Task: estimate the HSE06 with spin-orbit coupling result for BaTa2Se2S2 in Pmm2.
Answer: HSE06 direct–fundamental gap difference including SOC 0.20 eV and E_g(HSE06) − E_g(HSE06+SOC) 0.08 eV

Q: What does r²SCAN+rVV10 give for ZnSnS in P21?
A: The E_form is -0.6 eV per atom.